| crystal | case | theory | remark | d_I-Si [Å] | bond length between adsorbate I and surface Al [Å] | height along the surface normal, measured from the adsorbate-free slab's topmost heavy atom [Å] |
|---|---|---|---|---|---|---|
| bare AlN(10-10) | I atom (bonded to Si, and to Al of the surface) of intact adsorbed SiH2I2, coverage 1.08 per nm² | r2SCAN+rVV10 | at best metastable, as a reacted form is lower | 2.84 | 2.66 | 2.5 |